Simulation summary

r2SCAN run on TiRh₄Zn₂Ge [No. 123], ε_biax = -1% in the (001) plane (remark: doubtful: the k-mesh, or the interpolation on it, may be too coarse) finished: lattice constant c = 6.220 Å, shortest distance from Ti to its first shell of neighbours = 2.628 Å, longest distance from Ti to its first shell of neighbours = 2.628 Å, strain normal to the (001) plane = 1.341 %
r2SCAN+D3(BJ) run on As2S3 [P21/m] finished: reflectance at 589 nm = 49.13 %, refractive index at 193 nm = 1.304, extinction coefficient at 193 nm = 1.910; vs measured: As2S3 (amorphous): refractive index 2.4 (infrared)
PBEsol run on Pt₄Ag₃Sn [No. 139] finished: volume = 16 Å³/atom
HSE06 run on Rb₂GeSe₂O₈ [No. 166] finished: computed band gap = 4.5 eV
HSE06 run on Mo₃Se₄ [No. 166], lattice parameters set to Bi₃Se₄ values finished: computed band gap = 0.0 eV; vs measured: unstrained Mo3Se4 (Chevrel phase, R-3): band gap 0 eV (a metal, no gap)
vdW-DF-cx run on YSeF [No. 12] finished: mean electron mass = 0.70 m_e
PBEsol run on Cs [Im-3m] finished: bulk modulus = 2 GPa; vs measured: bulk modulus 2 GPa (300 K)
SevenNet-l3i5 (machine-learned potential) run on Cu₄Fe₃Ni [No. 115] (remark: without LO-TO splitting) finished: top optical phonon = 236 cm-1
HSE06 run on MnAl2TiO6 [R3], +1% biaxial strain in the (0001) plane, other dimensions held (remark: not the ground state) finished: largest spin moment on one atom = 4.333 μB, energy relative to the unstrained cell = 3.390 meV/atom, mean in-plane stress, positive in tension = 5.607 GPa
HSE06 run on Al₃AuO₆ [No. 2] finished: computed band gap = 3.4 eV
HSE06+D3(BJ) run on ScOBr [No. 59] (remark: doubtful) finished: mean electron mass = 1.53 m_e
MACE-MPA-0+D3(BJ) (machine-learned potential) run on Sr₃HfSnO₇ [No. 107] finished: energy of formation = -3.0 eV/atom
DD-RSH-CAM run on CO2-III [Cmce], +0.75% biaxial strain in the (010) plane finished: computed band gap = 12.5 eV
PET-OMAD-S (machine-learned potential) run on SnGeSeTe [No. 160] (remark: doubtful: it includes the strain energy of another functional's geometry) finished: energy of formation = -0.2 eV/atom
MACE-MPA-0 (machine-learned potential) run on Ca₂TaTiO₆ [No. 146] finished: elastic constant C44 = 78.74 GPa, Poisson's ratio (Hill average) = 0.305, longitudinal speed of sound in a polycrystal = 6.764 km/s, transverse speed of sound in a polycrystal = 3.582 km/s, elastic Debye temperature = 517.4 K
r2SCAN run on Ta₇VC₄ [No. 6] finished: density = 14.04 g/cm³, mean distance to the nearest neighbour = 2.141 Å, lattice constant a = 4.894 Å, lattice constant b = 3.050 Å, lattice constant c = 10.82 Å, β of the conventional cell = 90.18 °